Computed values

| Crystal | Space group | Method | Result |
|---|---|---|---|
| CaRbICl₂ | P4/mmm | r²SCAN+rVV10 | electron mass (in the ab plane) 0.38 m_e; electron mass (along c) 0.43 m_e |
| SnNa₁₅Ge₈P | Cmcm | DFT-r2SCAN | electron mass (along c) 0.10 m_e; electron mass (along a) 0.14 m_e; electron mass (along b) 0.46 m_e |
| Sr₂As₂O₇ | C2/m | DFT-r2SCAN | electron mass (at 5° from [10−1]) 0.40 m_e; electron mass (along b) 0.59 m_e; electron mass (at 25° from the normal to the ab plane) 0.60 m_e |
| C₅H₉NO₆P₂S | P1̄ | r²SCAN+rVV10 | electron mass (at 10° from [111]) 6.6 m_e; electron mass (at 19° from a) 17 m_e; electron mass (at 10° from [01−1]) 49 m_e |